Computed values

We ran r2SCAN+U on ZnMn2O4 (I41/amd) (at 300 K) and found that its Λ_median of heat-carrying phonons is 120 nm, its κ-weighted median phonon speed is 3.4 km/s and its median lifetime of heat-carrying phonons is 28 ps.
When orthorhombic CH4CsN3 (Pnma) is calculated with r2SCAN+rVV10, the average on-site force constant of Cs is 41 N/m, the average on-site force constant of C is 843 N/m, the average on-site force constant of N is 641 N/m and the average on-site force constant of H is 255 N/m.
When monoclinic MgAl2Te2Se2 (C2) is calculated with r2SCAN and r2SCAN+rVV10 (remark: signs depend on the cell's orientation), the ionic Pockels tensor component r12^ion is -0.16 pm/V, the ionic Pockels tensor component r43^ion is 0.30 pm/V, the ionic Pockels tensor component r61^ion is 0.07 pm/V, the ionic Pockels tensor component r32^ion is -0.17 pm/V, the ionic Pockels tensor component r22^ion is -0.11 pm/V and the ionic Pockels tensor component r52^ion is 0.01 pm/V.
We ran r2SCAN with spin–orbit coupling on electrons in ZnBeS2 (P-4m2) and found that its S (600 K, doping 1e+18 cm⁻³) is -576 uV/K, its S (600 K, doping 1e+19 cm⁻³) is -380 uV/K, its S (600 K, doping 1e+20 cm⁻³) is -198 uV/K and its S (600 K, doping 1e+21 cm⁻³) is -72 uV/K.
We ran DFT (r2SCAN) on Na2SrP4O12 (P4/nbm) (remark: without LO-TO splitting) and found that its highest optical phonon frequency at Γ is 1274 cm-1.
When rhombohedral Ca3GeN3 (R-3) (at a temperature of 300 K) is calculated with DFT (r2SCAN), the lattice thermal conductivity κ_L is 6.9 W/mK, the isotopically pure lattice thermal conductivity is 7.0 W/mK, the phonon thermal conductivity κ_ph in grains of size 100 nm is 4.4 W/mK, the phonon thermal diffusivity D_ph is 3.3 mm²/s, the C_V is 2.09 MJ/(m³ K) and the heat-capacity-weighted anharmonic linewidth-to-frequency ratio in percent is 1.6.
We ran DFT (r2SCAN) on ZnGaON (Pmc21) (at 600 K) and found that its phonon frequency below which 50% of the heat is carried is 70 cm-1 and its phonon frequency below which 90% of the heat is carried is 181 cm-1.
When monoclinic YSnF7 (P21/c) is calculated with DFT (r2SCAN), the highest phonon frequency ω_max is 652 cm-1, the first moment of the normalized phonon density of states is 279 cm-1, the Debye temp. (from avg. phonon frequency) is 536 K, the widest gap in the phonon density of states is 65 cm-1, the zero-point energy (ZPE) is 51.9 meV/atom and the gravimetric heat capacity at constant volume (298 K) is 0.552 kJ/(kg K).
We ran r2SCAN+rVV10 on BaAl2Te2Se2 (Cccm) and found that its F_vib including zero-point energy at 50 K is 29 meV/atom, its F_vib including zero-point energy at 100 K is 23 meV/atom, its F_vib including zero-point energy at 200 K is -1 meV/atom, its F_vib including zero-point energy at 298 K is -36 meV/atom, its F_vib including zero-point energy at 600 K is -186 meV/atom and its F_vib including zero-point energy at 1000 K is -444 meV/atom.
When p-type transport in trigonal Mg2Al2Te2Se3 (P-3m1) is calculated with r2SCAN with spin–orbit coupling, the (PF/τ)_max (300 K) is 6.1 ×10¹⁰ W/(m K² s), the (PF/τ)_max (600 K) is 16 ×10¹⁰ W/(m K² s) and the (PF/τ)_max (900 K) is 25 ×10¹⁰ W/(m K² s).
When electrons in PbS (Pnma) is calculated with PBEsol on HSE06 bands with spin–orbit coupling, the effective density of states (300 K) is 0.99 ×10¹⁹ per cm³, the modelled thermopower at 300 K for a carrier density of 1 × 10¹⁸ cm⁻³ is -390 uV/K, the modeled maximum power factor at 300 K is 7.9 μW/(cm K²), the ε_∞ is 11.9, the static dielectric constant is 50.5 and the ħω_max is 31 meV.
We ran DFT (r2SCAN) on Na5Pr4Ge4O16F (I-4) and found that its gravimetric heat capacity at constant volume (298 K) is 0.481 kJ/(kg K).